{"formula": "ZnGaInO4", "sg": "P2/m", "case": "point defect W_Ga, Ga and Zn ordered in rows, charge +3, atom: Zn with 4 O at 1.91 to 2.10 Å, 3.4 Å from the defect", "xc": "PBEsol ΔSCF on r2SCAN geometries", "remark": "such values missed their lab check, which had only other elements", "core-level Zn 2p binding-energy shift (relative to the perfect crystal) [eV]": 1.22}